Simulation summary

We ran rev-vdW-DF2//r2SCAN+rVV10 on the etch step (*Ge)2(*SiH)SiF + HF(g) → (*Ge)(*SiH)SiF2 + *GeH (HF breaking the Si-Ge back bond; Ge in place of two of the site's Si neighbours) on Si(100)-(2×1) slab fully H-capped at the dimers, one H per dimer atom (1.18 nm^2 surface supercell) (remark: r2SCAN+rVV10 missed its lab check on barriers) and found that its activation energy from the adsorbed state is 1.42 eV, its apparent activation barrier relative to the separated reactants is 1.09 eV and its E_b,rev is 1.72 eV.
We ran HSE06-D3(BJ)//r2SCAN+rVV10 on the reaction O-H* + O-SiCl3* → (O)2SiCl2* + HCl (later ligand exchange; following O-H* + SiCl4 → O-SiCl3* + HCl; the grafted Si is bonded to one O of the surface) on amorphous SiO2 with 4.1 OH per nm² (1.45 nm² cell) (remark: r2SCAN+rVV10 missed its lab check on barriers; one patch of a glass that a learned potential made) and found that its ΔE‡ is 1.23 eV and its reverse activation energy from the adsorbed products is 1.05 eV.
When the etch step (*N)2SiF2 + COF2(g) → (*N)SiF3 + *N(COF) (COF2 breaking the Si-N back bond; once the site has reacted with 1 HF; the site also has a dative bond to *NH2) on β-Si3N4(0001) with 6.0 NH2 and 6.0 NH per nm² (1.50 nm² cell) is calculated with RPBE//r2SCAN+rVV10 (remark: r2SCAN+rVV10 missed its lab check on barriers), the activation energy from the adsorbed state is 1.91 eV, the transition state energy E_TS referenced to the free reactants is 1.90 eV and the E_a (reverse) is 0.61 eV.
We ran HSE06-D3(BJ)//r2SCAN+rVV10 with a ωB97M-V cluster correction on the etch step (*Ge)(*GeH)(*Si)Si(OH) + H2O(g) + H2O(g) → (*Ge)(*GeH)Si(OH)2 + *SiH + H2O(g) (H2O breaking the Si-Si back bond, with a second H2O as the proton's relay) on Si₀.₅Ge₀.₅(100) with Si–OH and Ge–H on every dimer, alternating between the two sides of the row (1.22 nm² surface cell, reaction at Si breaking its 2.36 Å bond, initial-state bond distances 1.66 Å (O), 2.36 Å (Si), 2.40 Å (Ge) and 2.47 Å (Ge)) (remark: r2SCAN+rVV10 missed its lab check on barriers; one random arrangement of the alloy) and found that its activation energy from the adsorbed state is 1.86 eV, its transition state energy E_TS referenced to the free reactants is 0.61 eV and its reverse activation energy relative to the adsorbed products is 1.74 eV.